Crystal	Symmetry	Theory	Remark	Ionic contribution to the Pockels coefficient r41 [pm/V]	Ionic contribution to the Pockels coefficient r63 [pm/V]
stannite Cu2ZnGeS4	I-42m	r2SCAN	signs depend on the cell's orientation	0.73	0.03